Simulation summary

Formula; Symmetry; Theory; Result
AgAuIn; I4mm; r²SCAN; "plasma energy 8.11 eV; square root of the mean-square Fermi velocity 13.0 ×10⁵ m/s; bulk resistivity × electron mean free path 10.0 ×10⁻¹⁶ Ω m²; lowest free-carrier plasma energy 7.80 eV; Drude plasma energy (maximum over directions) 8.27 eV; ρ × λ (best axis) 9.59 ×10⁻¹⁶ Ω m²"
tetragonal Cs2NaSnOF5; I4mm; r²SCAN; E(VB) − E(VB−1) 0.00 eV
NiB4; Cm; r²SCAN; single-crystal elastic constant C46 49.9 GPa
orthorhombic CaLaCuS3; Pnma; r²SCAN; E(VB) − E(VB−1) 0.00 eV
V2Ni9Sn; P4/mmm; r²SCAN; "d ln M/d ln V 2.75; K 212 GPa"
zeta-diniobium pentoxide; -; r2SCAN + spin-orbit coupling; "spin splitting of the valence band 0.00 meV; linear-in-k valence-band spin-splitting parameter 0.00 eV Å; CB spin splitting 0.00 meV; SOC-induced spin-splitting parameter α (conduction band) 0.00 eV Å"
monoclinic K2SrZrSe4; P2/m; HSE; calculated VBM–CBM gap 1.57 eV
monoclinic SrGaWO5; C2/c; r2SCAN+U; average volume per atom 13.6 Å^3/atom